When Na in an interstitial position (Naᵢ) in B1 MgO (charge +1) is calculated with DFT (PBEsol), the Na–O distance to the 4 nearest O neighbors is 1.96 angstrom, the radial force constant kr between Na and each of its 4 nearest O neighbours is 11.4 eV/Å², the Na–Mg distance to the 4 nearest Mg neighbors is 2.17 angstrom and the radial force constant kr between Na and each of its 4 nearest Mg neighbours is 6.0 eV/Å².